First-principles data

[r2SCAN meta-GGA] CsRb2InBr3Cl in Pm, -1.6% biaxial strain in the (001) plane: lattice constant a = 8.247 Å, lattice constant b = 4.816 Å, lattice constant c = 8.584 Å, density = 3.558 g/cm³, mean distance to the nearest neighbour = 3.303 Å, shortest distance from Cl to its first shell of neighbours = 3.228 Å